La2CuSiN in P21/m, monoclinic; DFT (r2SCAN); electric field gradient Vzz at Cu: 10.2 ×10²¹ V/m²; asymmetry parameter of the electric field gradient at Cu: 0.49; unsigned quadrupole coupling constant (QCC) of Cu: 54.3 MHz; highest nuclear quadrupole resonance frequency of copper: 28.2 MHz; electric field gradient Vzz at Si: -1.70 ×10²¹ V/m²; asymmetry parameter of the electric field gradient at Si: 0.93
Fe2Co in I4/mmm, tetragonal; DFT (r2SCAN); imaginary dielectric function ε2 (interband only) at 0.5 eV: 18; imaginary dielectric function ε2 (interband only) at 0.75 eV: 19; imaginary dielectric function ε2 (interband only) at 1 eV: 21; imaginary dielectric function ε2 (interband only) at 1.25 eV: 22; imaginary dielectric function ε2 (interband only) at 1.5 eV: 19; imaginary dielectric function ε2 (interband only) at 2 eV: 17
Gd3AgO6 in P-1, triclinic; DFT (r2SCAN); electron effective mass m*: 1.70 m₀
Sr6As2PI3 in C2/m, monoclinic; r2SCAN+rVV10; electron effective mass m*: 0.43 m₀
Ti2Co3Si2 in R3m, rhombohedral; DFT (r2SCAN); imaginary dielectric function ε2 (interband only) at 0.5 eV: 2.8; imaginary dielectric function ε2 (interband only) at 0.75 eV: 7.0; imaginary dielectric function ε2 (interband only) at 1 eV: 18; imaginary dielectric function ε2 (interband only) at 1.25 eV: 13; imaginary dielectric function ε2 (interband only) at 1.5 eV: 11; imaginary dielectric function ε2 (interband only) at 2 eV: 20
Rh2TaSn in I4/mmm, tetragonal; DFT (r2SCAN); plasma energy ħω_p: 3.64 eV; root-mean-square Fermi velocity: 3.53 ×10⁵ m/s; product of resistivity and mean free path: 14.8 ×10⁻¹⁶ Ω m²; lowest Drude plasma frequency: 3.61 eV; highest plasma frequency ωp in any direction: 3.66 eV; product of resistivity and electron mean free path along the most favourable axis: 14.0 ×10⁻¹⁶ Ω m²
Sr2MgAu4Sn3 in P-4m2, tetragonal; DFT (r2SCAN); imaginary dielectric function ε2 (interband only) at 0.5 eV: 59; imaginary dielectric function ε2 (interband only) at 0.75 eV: 29; imaginary dielectric function ε2 (interband only) at 1 eV: 18; imaginary dielectric function ε2 (interband only) at 1.25 eV: 18; imaginary dielectric function ε2 (interband only) at 1.5 eV: 17; imaginary dielectric function ε2 (interband only) at 2 eV: 16
Ba5V5O14 in C2, monoclinic; r2SCAN+U; average Bader volume of Ba: 22.6 Å3; average Bader volume of V: 7.8 Å3; average Bader volume of O: 13.9 Å3
SrCaRh2In4 in Amm2; DFT (r2SCAN); average Bader volume of Sr: 18.9 Å3; average Bader volume of Ca: 14.8 Å3; average Bader volume of Rh: 24.7 Å3; average Bader volume of In: 25.4 Å3
BaCm2F8 in C2/m, monoclinic; DFT (r2SCAN); theoretical smallest valence-to-conduction band separation at the same k-point: 4.80 eV
Hf3Zr3AlSb2 in P-62m, hexagonal; DFT (r2SCAN); mean atomic volume: 21.8 Å^3/atom
Zr2VIr3 in P63/mmc, hexagonal; DFT (r2SCAN); plasma energy ħω_p: 3.07 eV; root-mean-square Fermi velocity: 2.44 ×10⁵ m/s; product of resistivity and mean free path: 14.3 ×10⁻¹⁶ Ω m²; lowest Drude plasma frequency: 2.48 eV; highest plasma frequency ωp in any direction: 3.99 eV; product of resistivity and electron mean free path along the most favourable axis: 9.21 ×10⁻¹⁶ Ω m²
Sr3Th2ZrAs6 in C2/m, monoclinic; r2SCAN+rVV10; average Bader volume of Sr: 19.6 Å3; average Bader volume of Th: 23.0 Å3; average Bader volume of Zr: 15.4 Å3; average Bader volume of As: 35.6 Å3
PdAu2Bi2 in C2/m, monoclinic; DFT (r2SCAN); occupation n_6p per Bi atom: 3.1; occupied Bi 6p band centre relative to EF: -3.46 eV
TbIr4B4 in P42/n; DFT (r2SCAN); average Bader volume of Tb: 16.0 Å3; average Bader volume of Ir: 17.5 Å3; average Bader volume of B: 7.1 Å3
PdSe2O5 in C2/c, monoclinic; r2SCAN+rVV10; C11: 61.0 GPa; C12: 15.3 GPa; C13: 7.7 GPa; C22: 57.4 GPa; C23: 24.0 GPa; C33: 48.4 GPa